Crystal	Symmetry	Theory	Remark	Heat of formation [eV per atom]	observed
BiInO2Se	I4mm, tetragonal	PBE	-	-0.95	-
CuGeO2	P4/nmm	vdW-DF-cx	-	-0.80	-
K5NaSe3	P-62m, hexagonal	vdW-DF2	-	-1.17	-
PtSnV2Se8	P3m1, trigonal	LDA	doubtful: it includes the strain energy of another functional's geometry	-0.44	-
KNa5S6	Amm2, orthorhombic	LDA	-	-0.94	-
SnSi2	P6/mmm, hexagonal	SevenNet-0 (machine-learned potential)	doubtful: it relaxed to a cell whose proportions differ from the given one's by over 8%	0.33	-
ordered InP0.5As0.5	P-4m2, tetragonal	PBE+D2	doubtful: it includes the strain energy of another functional's geometry	0.02	-
FeCo6Ni	Pm, monoclinic	PBEsol	-	0.02	-
Hf3Si4C3Ge4	R3m, rhombohedral	PBEsol	doubtful: it includes the strain energy of another functional's geometry	0.18	-
Nb4Mn5Fe3	Amm2	PBE	-	-0.14	-
Ti2ZrN3	I4/mmm	PET-OMat-S (machine-learned potential)	-	-1.74	-
GeHfCSn	R3m	MACE-MPA-0 (machine-learned potential)	doubtful: it includes the strain energy of another functional's geometry	0.13	-
LaGaSc2O6	R3, rhombohedral	r2SCAN+rVV10	-	-3.40	-
ordered AlP0.75As0.25	Cm, monoclinic	PBE+D3	doubtful: it includes the strain energy of another functional's geometry	-0.60	-
HfTa3CN3	Amm2	PBEsol	-	-1.23	-
barium metagermanate	P6_3/mmc, hexagonal	PBE	-	-2.17	-
Ag5In3Sb4	Pmm2	PBE	-	0.09	-
gallium monotelluride	R3m, rhombohedral	r2SCAN+D4	-	-0.42	GaTe (C2/m): formation enthalpy -78.8 kJ/mol (298 K, calorimetry)
NbZr3O8	R-3m	SevenNet-0 (machine-learned potential)	-	-3.06	-
AgFeOTe	R3m, rhombohedral	PBE	not the ground state	-0.26	-
MgCdZnTe3	P3m1, trigonal	PBEsol	-	-0.51	-
Al5Co2MnPtNi	Pm	SevenNet-l3i5 (machine-learned potential)	-	-0.67	-
MoVSTe3	P3m1, trigonal	LDA	doubtful: it includes the strain energy of another functional's geometry	-0.47	-
GaB3N2As2	Pmm2, orthorhombic	LDA	doubtful: it includes the strain energy of another functional's geometry	0.10	-